First-principles data

RuO₂/Ru(0001) with a disordered oxide layer carrying 3.8 OH per nm² (model native Ru oxide) vs a-SiO₂ (4.1 OH nm⁻²), initial uptake of bis(tert-butylimido)bis(dimethylamido)molybdenum with no inhibitor, precursor at 10 Pa by transition-state theory on rev-vdW-DF2//r2SCAN+rVV10 (no better than guessing on published processes) (remark: this method missed its lab check on sticking probabilities; first steps on ideal surfaces, not a film's selectivity; one patch of a glass that a learned potential made; the slab has a lower form; this approach missed its lab check on selectivity; uptake on SiO2 may be too high; uptake on oxidised Ru may be too high) => log₁₀ of the uptake-rate ratio of oxidized Ru to SiO₂ at 150 °C 0.0, log₁₀ of the uptake-rate ratio of oxidized Ru to SiO₂ at 250 °C 0.0, log₁₀ of the uptake-rate ratio of oxidized Ru to SiO₂ at 350 °C 0.0